Calculations on LaPt4Zn2 (I4/mmm) with r2SCAN+rVV10 yield a DOS within ~0.2 eV of E_F of 0.450 states/eV per atom.
With LDA, we obtain for Sn2AgPd2 (P-3m1) a DOS within ~0.2 eV of E_F of 0.301 states/eV per atom.